Calculations on gaseous FeCpEt(CO) (name: carbonyl(cyclopentadienyl)(ethyl)iron) with ωB97M-V//ωB97X-D3(BJ) yield a Fe 3d character of the excess-electron orbital in the rearranged anion of 84 %, a C 2p character of the excess-electron orbital in the rearranged anion of 7 %, a Fe 4s character of the excess-electron orbital in the rearranged anion of 6 % and an excess-electron orbital RMS radius, rearranged anion of 1.2 angstrom.